First-principles data

[r2SCAN] RuRh, (101̄1)-oriented film, about 9 Å thick ({20-21} on the underlying hexagonal axes), with Ni for the outermost Rh: density of states within about 0.2 eV of the Fermi level = 1.226 states/eV per atom
[PBEsol] CoPt, (101̄0)-oriented film, about 9 Å thick, with Pd for the outermost Pt: density of states within about 0.2 eV of the Fermi level = 1.025 states/eV per atom, spin polarisation near the Fermi level = -48.90 %, largest spin moment on one atom = 1.978 μB
[PBEsol+SOC] tetragonal AmOCl (P4/nmm) (remark: doubtful): density of states within about 0.2 eV of the Fermi level = 1.586 states/eV per atom
[r2SCAN] monoclinic NbW₄Mo (C2/m), (100) slab, 11.7 Å film: density of states within about 0.2 eV of the Fermi level = 0.614 states/eV per atom